1. Ta-doped WS2 (10^20.55 cm⁻³) grown at 1100 °C with an anion share of 0.3: our DFT code (r2SCAN) log10 of the hole concentration in cm⁻³ 20.55, solute supersaturation Δμ -0.203 eV
2. GaAs–GaP alloy (50% GaP) doped with Zn to 10^17.45 cm⁻³, grown at 550 °C, anion share 0.57 and a hydrogen partial pressure of 10^−1 bar, with a post-growth anneal at 550 °C: our DFT code (r2SCAN) log10 of the hole concentration in cm⁻³ 17.40, solid solubility as log10(atoms/cm³) 19.96, solute supersaturation Δμ -0.841 eV
3. Be-doped GaAs (10^17.8 cm⁻³) grown at 600 °C with an anion share of 0.6: our DFT code (r2SCAN) log10 of the hole concentration in cm⁻³ 17.75, solid solubility as log10(atoms/cm³) 20.48, solute supersaturation Δμ -1.02 eV
4. Nb-doped (10^20.46 cm⁻³) WS2 alloyed with 20% MoS2 and grown at 1100 °C with an anion share of 0.92: VASP (PBEsol with hybrid band edges) log10 of the hole concentration in cm⁻³ 20.46, solute supersaturation Δμ -0.0798 eV